bare Cu2O(111), surface Cu atom (bonded to 2 O; 1.1 Å below the adsorbate-free surface's top heavy atom; one of 2 alike) beside reacted AlMe3 (split into CH3Al (on O), CH3 (on O) and CH3CuO (with CuO from the slab, with no bond to the surface)), coverage 0.81 per nm² by r²SCAN+rVV10 (remark: another termination may be more stable; the surface is metastable, as it has a lower form; includes a rearrangement of the slab; other products may be lower) => shortest bond length Cu-O 1.87 Å, longest bond length Cu-O 1.91 Å